First-principles data

DFT (r2SCAN) predicts that orthorhombic Ti4AlC2 [Cmcm, No. 63] has a log moment slope with log volume of 4.21 and a hydrostatic bulk modulus of 168 GPa.